When In4AuAg (I422, No. 97) is calculated with r2SCAN, the energy relative to the composition-weighted average of AgIn2 and AuIn2 in their I4/mcm forms is -7.140 meV per atom.